Computed values

When an O atom (bonded to 1 In, 1 Ga and 1 Zn; 2.34 Å from the defect) at interstitial H (charge -1; as a hydroxyl; nearest metals Zn at 2.3 Å, In at 2.6 Å, In at 2.7 Å, In at 2.8 Å and Ga at 2.9 Å) in amorphous InGaZnO₄ with a low mass density of 4.75 g cm⁻³ is calculated with DFT-r2SCAN (remark: not checked against measurements; a learned potential made the glass; metals trap two of the electrons, and in HSE06 such forms are almost never as stable as charge +1; includes a lasting rearrangement of the glass; without the cell's charged background, about 0.2 eV higher per unit of positive charge; with the core hole its sign may differ), the initial-state O 1s binding-energy shift (relative to its element's mean in the defect-free film) is -0.16 eV and the initial-state O 1s binding-energy shift (relative to the same atom without the defect) is -0.07 eV.